First-principles data

Task: estimate the r2SCAN meta-GGA result for the (101) surface of K3Ta(O2)4 [I-42m].
Answer: ionisation energy 4.19 eV

Task: estimate the r2SCAN+rVV10 result for the (100) surface of PbIn2S4 [Pnma].
Answer: ionisation energy 6.40 eV

Task: estimate the r2SCAN+rVV10 result for the SrSn3Te4(01-18) surface [R-3m].
Answer: ionisation energy 4.27 eV

Q: What does r2SCAN+rVV10 give for the Sr7W4O19(100) surface [C2/m]?
A: The ionisation energy is 6.24 eV.